DFT results

compound, symmetry, system, theory, net spin moment [Bohr magnetons per atom]
MnCo3Pt2Ni2, P-4m2, at 4 GPa, hybrid DFT (HSE06), 1.51